gas-phase ion-pair formation e⁻ + TaCl(NMe2) → Ta(NMe2)⁺ + Cl⁻ + e⁻ | B2GP-PLYP-D3(BJ)//ωB97X-D3(BJ) (remark: not checked against measurements; a ground state's spin is unsure) | Eth (thermochemical, 0 K) 8.04 eV